First-principles data

Within TPSS, InGaS3 (Cc) is found to have a ΔE_f of -0.6 eV atom⁻¹.

Within SevenNet-0 (machine-learned potential), Ca2PdPtO6 (P312) is found to have an atomic volume of 14 Å³ per atom.

HfSe2 (Pca2_1) was studied in HSE, where its calculated bandgap energy equals 1.5 eV. In the lab, HfSe2 (phase not stated) shows a band gap of 1.13 eV (single crystal, 298 K, indirect, E perpendicular to c, optical transmission).

Within HISS, a nanosheet of W2SnS5Te (Cm) (1 monolayer) (remark: doubtful) is found to have a CBM depth below vacuum of 5.3 eV.

Within HSE, the Hg2ZnS3(010) surface (Cmc2_1) (10.5 Å thin film) is found to have a surface energy per unit area of 0.2 J m⁻².

Within optB88-vdW, Sc4RuZn (P4/mmm) (remark: doubtful: it includes the strain energy of another functional's geometry) is found to have a ΔE_f of -0.4 eV atom⁻¹.

Within r2SCAN+SOC, a Pt atom occupying an Ir lattice site (Pt(Ir)) in Mo3Ir (Pm-3n) (1 out of 8) is found to have an electronic density of states near the Fermi level (within about 0.4 eV) of 1.032 states/eV per atom.

the Cs2Al2P2S(010) surface (C2/m) (9.9 Å thin film) was studied in HISS+SOC, where its calculated lowest direct bandgap equals 2.616 eV.

An Al atom occupying a Ga lattice site (Al(Ga)) (4-fold site) in SrFeGa4 (Pmma) (1 out of 16) was studied in PET-OMat-S (machine-learned potential) (remark: doubtful: a label or description may not fit the structure that was computed), where its energy of substitution equals -0.1 eV.

Within AM05, a Sb atom occupying a Si lattice site (Sb(Si)) in Mg2SiO4 (P-3m1) (1 out of 6) is found to have a total spin magnetic moment of the cell of 0.999 Bohr magnetons and a largest single-site spin moment (m_max) of 0.219 Bohr magnetons.

Ru2CoCuAl4 (P4mm) was studied in PET-OMat-S (machine-learned potential), where its softest optical mode frequency at q = 0 (negative if unstable) equals 101.8 cm^-1.

Within vdW-DF-cx, the (101) surface of Ta5Nb4Pt (P4/mmm) (9.6 Å film) (remark: doubtful: it includes the strain energy of another functional's geometry) is found to have a surface energy per unit area of 3.1 J m⁻².

A neutral La interstitial in La5CSe4 (I4) (40-atom cell, from the pure elements) was studied in HSE (remark: doubtful: it includes the strain energy of another functional's geometry), where its defect formation enthalpy ΔH_f equals 3.2 eV.

BaPt2Sb2 (C2/m) was studied in HSE, where its electronic density of states near the Fermi level (within about 0.4 eV) equals 0.427 states/eV per atom.

A Se atom occupying a S lattice site (Se(S)) in ZrPS (C2/m) (1 out of 10) was studied in GGA-PBEsol, where its energy of substitution equals 0.6 eV.

Within TM, a (001) film of YRuSn2 (about 11 Å thick (on the ordered crystal's own axes)) is found to have an electronic density of states near the Fermi level (within about 0.2 eV) of 0.555 states/eV per atom.